Calculated properties

Formula & Space group & Method & CO adsorption energy (HSE06) [eV] \\
\hline
monoclinic SmTiO$_2$N(010) surface & Pc, monoclinic & the study of adsorption in HSE06 (starting from r2SCAN's structures) & -0.32 \\